At the r²SCAN+rVV10 level, monoclinic Cs2AuICl6 [P21/c, no. 14] shows a mass per unit volume of 3.94 g/cm^3 and an energy of cohesion of 2.74 eV per atom.
At the DFT-r2SCAN level, cubic Li2Ca [Fm-3m, no. 225] shows a net spin moment of 0.0 Bohr magnetons per atom.
According to r²SCAN+rVV10, cubic CsAg [Pm-3m, no. 221] has a ΔHf of 0.1 eV per atom.
According to DFT-r2SCAN, YSiTe [Pnma] has a calculated band gap of 0.0 eV.
According to DFT-HSE06, trigonal potassium hexafluoroprotactinate(V) [P-31c, no. 163] has a calculated smallest direct band-gap energy Eg,dir of 6.86 eV.
According to DFT-r2SCAN, K2NiF4-type Sr2HfO4 has a mass per unit volume of 6.51 g/cm^3, an energy relative to competing phases of 25 meV/atom and an energy of cohesion of 6.48 eV per atom.
According to DFT-PBE, hexagonal CaCo2Zn3 [P6/mmm, no. 191] has a site magnetic moment (max.) of 1.00 μB, a saturation magnetization of 0.00 T, a modulus of the electron spin polarization P(EF) of 0.0 % and an energy change from FM to the most stable non-FM ordering of -20 meV per magnetic atom.
At the DFT-r2SCAN level, hexagonal YZnGe [P63/mmc, no. 194] shows a net spin moment of 0.0 Bohr magnetons per atom.